First-principles data

Ir₁₂MnRu₃ [P4/mmm]
functional: r2SCAN
resistivity times mean free path along worst axis: 11.6 ×10⁻¹⁶ Ω m²
spin polarisation of current: 7 %

Pu₂S₆U [Immm]
functional: r2SCAN
site moments (U): 1.64 μB
site moments (Pu): 4.28 μB

AlPdZr [P6₃/mmc]
functional: r2SCAN
width of hyperbolic range: 0.00 eV
mean interband ε2 from 800 to 2500 nm: 35

CoCr₂O₆Ti [R3]
functional: r²SCAN+U
field gradient Vzz (Co): 9.65 ×10²¹ V/m²
field gradient's asymmetry (Co): 0.00
quadrupole coupling size (Co): 98.0 MHz
highest NQR line (Co): 21.0 MHz
field gradient Vzz (Ti): 3.11 ×10²¹ V/m²
field gradient's asymmetry (Ti): 0.00